crystal	symmetry	case	functional	remark	result
BaPdP	P63/mmc	-	OFR2	-	density of states within about 0.2 eV of the Fermi level 0.656 states/eV per atom
Co3Pd	I4/mmm	(100) facet, d_slab = 5.4 Å	HISS	doubtful: the run may have ended in a false, metastable or unconverged electronic or spin state	density of states within about 0.2 eV of the Fermi level 0.259 states/eV per atom; spin polarisation near the Fermi level -17.03 %; largest spin moment on one atom 2.538 μB
CaAu3Zn3	P63/m	(0001) facet, d_slab = 6.3 Å	PBEsol	doubtful	density of states within about 0.2 eV of the Fermi level 0.369 states/eV per atom
CaCuPtGe2	I-4m2	(100) facet, d_slab = 6.3 Å	rev-vdW-DF2	doubtful	density of states within about 0.2 eV of the Fermi level 0.634 states/eV per atom